Simulation summary

1. Zn3In2Ge3N8 (space group Cmm2): DFT-LDA mean density of states in a window of roughly ±0.4 eV centred on EF 0.080 states/eV per atom
2. Mo₄NiCuAl₁₀ (space group Pmmm, orthorhombic), V_Mo× (site 2 of 3), supercell of 32 atoms: SCAN+rVV10 mean density of states in a window of roughly ±0.4 eV centred on EF 0.343 states/eV per atom
3. NbAu₂ (space group P6/mmm, hexagonal), Co_Nb, site fraction 1/9: HSE06 hybrid DFT mean density of states in a window of roughly ±0.4 eV centred on EF 0.345 states/eV per atom, spin polarisation near the Fermi level -9.44 %, highest spin moment of any atom 2.147 μ_B
4. Mg₂RhAl₃ (space group R3̄m, rhombohedral), Ir_Rh, 25% Ir substitution: r²SCAN+rVV10 mean density of states in a window of roughly ±0.4 eV centred on EF 0.339 states/eV per atom
5. Pd3In7 (space group Im-3m), Pt substituting for Pd, 1 in 12: HISS mean density of states in a window of roughly ±0.4 eV centred on EF 0.176 states/eV per atom
6. Zr5Te6 (space group P-3m1), P substituting for Te (site 3 of 3), 1 in 18: DFT-LDA mean density of states in a window of roughly ±0.4 eV centred on EF 0.624 states/eV per atom
7. SrZrCu₁₀ (space group Pmmm, orthorhombic), Ag_Cu (site 2 of 5), site fraction 1/20: optB88-vdW mean density of states in a window of roughly ±0.4 eV centred on EF 0.542 states/eV per atom
8. SrAu₆Ga₄ (space group P6̄m2, hexagonal), Sn_Ga (9-fold site), site fraction 1/12: HSE06 hybrid DFT mean density of states in a window of roughly ±0.4 eV centred on EF 0.286 states/eV per atom
9. BaPtAuAs₂ (space group P4/nmm, tetragonal), Pt_As× (5-fold site), supercell of 30 atoms: HSE06 hybrid DFT mean density of states in a window of roughly ±0.4 eV centred on EF 0.320 states/eV per atom
10. Y₃TiGa₁₂ (space group P4/mmm, tetragonal), V_Ga× (site 2 of 5), supercell of 32 atoms: DFT (PBEsol) mean density of states in a window of roughly ±0.4 eV centred on EF 0.388 states/eV per atom
11. MoPd₆Zn (space group P4/mmm, tetragonal), Mo_Zn×, supercell of 32 atoms: r²SCAN+SOC mean density of states in a window of roughly ±0.4 eV centred on EF 0.760 states/eV per atom
12. Pt₂CuAl (space group P4/mmm, tetragonal), Mn_Cu, 12.5% Mn substitution: TM mean density of states in a window of roughly ±0.4 eV centred on EF 0.246 states/eV per atom, spin polarisation near the Fermi level -10.29 %, net μ_spin per cell 4.073 μ_B, highest spin moment of any atom 3.635 μ_B
13. Ag4Cu (space group I4/mmm), Zn substituting for Ag (next to 8 Ag and 4 Cu), 1 in 20: MS1 mean density of states in a window of roughly ±0.4 eV centred on EF 0.252 states/eV per atom
14. W3Ru (space group Pm-3n), Zr substituting for W, 1 in 24: r2SCAN meta-GGA mean density of states in a window of roughly ±0.4 eV centred on EF 0.901 states/eV per atom
15. VCo3 (space group Pm-3m), Zn substituting for V, 1 in 8: r2SCAN meta-GGA mean density of states in a window of roughly ±0.4 eV centred on EF 0.961 states/eV per atom
16. TaPd₆Zn (space group P4/mmm, tetragonal), Pd_Ta×, supercell of 32 atoms: HSE06 hybrid DFT mean density of states in a window of roughly ±0.4 eV centred on EF 0.500 states/eV per atom